DFT results

Crystal  Functional  Distance to the nearest Cl atom (at its lowest site) [Å]  Height above the clean surface's outermost atom (at its lowest site) [Å]  Magnitude of its Hirshfeld spin moment (at its lowest site) [μB]
a single Pb adatom on Si(111), with one Cl on each top Si atom  r2SCAN+rVV10  2.84  0.74  0.00